Calculated properties

compound; space group; system; functional; result; lab value
Zr8N7; Fm-3m; spin-orbit: if heavy; linear response in r2SCAN; electron-phonon coupling constant λ 0.72; -
K3TmO3; C2/m, No. 12; -; HSE06; formation energy -2.00 eV atom⁻¹; -
Hf2N; Fd-3m, No. 227; -; r²SCAN; magnetization M 0.00 μB/atom; -
Sc3Sb2S; P-3m1, No. 164; -; r2SCAN+rVV10, from the optical spectrum; ħω_p (Drude) 3.27 eV; -
Na2LuO2; P-3m1, No. 164; -; r2SCAN+rVV10; average volume per atom 16.7 Å^3/atom; -
Zn2SiS2; Pmn21, No. 31; temperature: 300; Boltzmann equation in r2SCAN; "average lattice thermal conductivity at 300 K (r2SCAN) 15.7 W/m·K; average phonon broadening relative to mode frequency at 300 K from the BTE with the r2SCAN functional 1.53 %; off-diagonal fraction κOD/κL at 300 K (BTE, r2SCAN) 3.20 %"; -
ε-In2S3; -; -; evGW0 from r2SCAN; Eg^dir (evGW₀) 1.85 eV; In2S3 (β, tetragonal, spinel type, I41/amd): smallest direct gap = 2.03 eV
Mg8Cu8GaSn7; F-43m, No. 216; -; r²SCAN; "width of the transparency window above the lowest plasmon 0.00 eV; hyperbolic bandwidth 0.00 eV; CIELAB chroma C*ab 52; perceptual lightness L* 59; a* (+ red, − green) 47; b* -23"; -
kesterite Ag2ZnGeS4; I-4; -; strained cells' stresses (r2SCAN); longitudinal modulus CL as entered in AMSET 90 GPa; -
PbSiF6; P42/mcm, No. 132; -; r2SCAN+rVV10; average volume per atom 12.8 Å^3/atom; -
MgNb2O6; Pbcn, No. 60; -; r²SCAN; magnetization M 0.00 μB/atom; -
(SF3)(BF4); Cc, No. 9; -; BSE on r2SCAN; "S K-edge linear dichroism 1.37 Mb; Bethe-Salpeter exciton binding energy Eb of the first S 1s absorption peak 7.8 eV"; -